When cubic Si₅C₃ (P4̄3m) (+1.5% biaxial strain in the (001) plane) is calculated with PBE, the lowest q = 0 optical phonon frequency ν_opt (minus sign if imaginary) is 245.9 cm-1.

We ran PET-OMat-S (machine-learned potential) on orthorhombic AgCuNiSn (Pmm2) and found that its lowest q = 0 optical phonon frequency ν_opt (minus sign if imaginary) is 49.37 cm-1.

We ran PBE on Zn2SeTe (P3m1) and found that its lowest q = 0 optical phonon frequency ν_opt (minus sign if imaginary) is 44.35 cm-1.

When ferroelectric LiTaO₃ (R3c) (+0.75% uniaxial strain along [11-20]) is calculated with PET-MAD-S 1.6+D3(BJ) (machine-learned potential), the lowest q = 0 optical phonon frequency ν_opt (minus sign if imaginary) is 144.7 cm-1.

We ran PET-OMat-S (machine-learned potential) on tetragonal CoPt₂Ni₉ (P4/mmm) and found that its lowest q = 0 optical phonon frequency ν_opt (minus sign if imaginary) is 83.07 cm-1.

When Au4InBi (R3) (+3% uniaxial strain along [0001], other dimensions held) is calculated with LDA, the lowest q = 0 optical phonon frequency ν_opt (minus sign if imaginary) is -27.14 cm-1.

When purple gold (AuAl₂) (+1% uniaxial strain along [111]) is calculated with PBEsol, the lowest q = 0 optical phonon frequency ν_opt (minus sign if imaginary) is 224.0 cm-1.

We ran MACE-MPA-0+D3(BJ) (machine-learned potential) on trigonal PtS₂ (P3̄m1) (-1.5% uniaxial strain along [11-20], other dimensions held) (remark: doubtful: it relaxed to a cell whose proportions differ from the given one's by over 8%) and found that its lowest q = 0 optical phonon frequency ν_opt (minus sign if imaginary) is 276.0 cm-1.

We ran PBEsol+U on rhombohedral Li₂SnMoO₆ (R3̄) and found that its lowest q = 0 optical phonon frequency ν_opt (minus sign if imaginary) is 157.1 cm-1.

When orthorhombic InB₇N₈ (Cmm2) is calculated with PET-MAD-S 1.6+D3(BJ) (machine-learned potential), the lowest q = 0 optical phonon frequency ν_opt (minus sign if imaginary) is -313.6 cm-1.

When trigonal CoAg₂Al₅ (P3̄m1) is calculated with EAM (force field) (remark: doubtful: it relaxed to a cell whose proportions differ from the given one's by over 8%), the lowest q = 0 optical phonon frequency ν_opt (minus sign if imaginary) is 32.19 cm-1.

We ran PET-OMat-S (machine-learned potential) on AsNbO4 (Cmmm) and found that its lowest q = 0 optical phonon frequency ν_opt (minus sign if imaginary) is -240.6 cm-1.